crystal  symmetry  case  theory  remark  result
RbAlSe₂O₈  P3̄m1, no. 164  at 16 GPa  DFT (PBEsol)  doubtful  orientationally averaged effective hole mass (harmonic average) 2.105 mₑ
CsHgNO₃Cl₂  P6₃/mmc, no. 194  +0.5% biaxial strain in the (10-10) plane  MACE-MPA-0 (machine-learned potential)  -  E_strained − E_unstrained -2.444 meV atom⁻¹; mean biaxial stress (tension positive) 0.136 GPa
ZrSnS₂Se₂  Cm, no. 8  +1.5% biaxial strain in the (010) plane  r²SCANh  -  computed energy band gap 0.61 eV
C₄H₆O₂  P2₁/c, no. 14  -  HSE06+D3  -  computed smallest direct gap 6.889 eV; orientationally averaged effective hole mass (harmonic average) 4.793 mₑ
Ni3Ir4  I4/mmm  -  r2SCAN meta-GGA  doubtful: it includes the strain energy of another functional's geometry  ΔE_f 0.06 eV/atom
ZrTaSn₂S₈  P2/m, no. 10  +2.4% biaxial strain in the (100) plane, other dimensions held  rev-vdW-DF2  -  electronic DOS in a window of about ±0.4 eV centered on the Fermi energy 0.241 states/eV per atom; E_strained − E_unstrained 7.936 meV atom⁻¹; mean biaxial stress (tension positive) 2.350 GPa
CO2-III  Cmce  -2.4% uniaxial strain along [100]  HSE06+D3  -  largest C–ligand distance in the first coordination shell 1.162 Å
Y₂Pt₃PdAl₂  P3m1, no. 156  -1.5% uniaxial strain along [0001]  HSE12s  -  computed energy band gap 0.00 eV